Simulation summary

monoclinic CdBiSbF8 [Cm] by TM (remark: doubtful: it includes the strain energy of another functional's geometry) → formation energy -2.41 eV/atom
orthorhombic SrAgSn [Imm2] by OFR2 (remark: doubtful: it includes the strain energy of another functional's geometry) → formation energy -0.56 eV/atom
orthorhombic Ca3YLu2Co6 [Cmmm] by BEEF-vdW (remark: doubtful: it includes the strain energy of another functional's geometry) → formation energy 0.12 eV/atom
monoclinic Y6P3Te2S [C2/m] by DFT-r2SCAN → formation energy -1.91 eV/atom
tetragonal Cr3MnAl2 [P4mm] by DFT (LDA) → formation energy -0.19 eV/atom
monoclinic Ag2HgSiS3Te [Cm] by DFT-PBEsol → formation energy -0.27 eV/atom
Hf2TaNbC4 [Pmm2] by DFT-PBEsol → formation energy -0.85 eV/atom
hexagonal LuAuSi [P6_3/mmc] by MACE-MPA-0 (machine-learned potential) → formation energy -0.75 eV/atom
La2CdCuSi2 [P-6m2] by WC → formation energy -0.54 eV/atom
CsHSe [I4mm] by TM (remark: doubtful: it includes the strain energy of another functional's geometry) → formation energy -0.71 eV/atom; vs expt.: CsHSe (Pm-3m): formation enthalpy -0.53 eV/atom (298 K)
orthorhombic MgRh3B [Amm2] by DFT-r2SCAN → formation energy -0.40 eV/atom
tetragonal SrAc2S2H4 [I4/mmm] by DFT-r2SCAN → formation energy -1.43 eV/atom
tetragonal SnPbTi2O6 [I4mm] by DFT (LDA) (remark: doubtful: it relaxed to a cell whose proportions differ from the given one's by over 8%) → formation energy -2.63 eV/atom
monoclinic In4N2PAs [Cm] by DFT-PBEsol → formation energy 0.11 eV/atom
trigonal Hf2FePd9 [P-3m1] by DFT-HSE06 (remark: not the ground state) → formation energy -0.83 eV/atom
monoclinic Hf2Ti4CN3 [C2] by r2SCAN+SOC → formation energy -1.51 eV/atom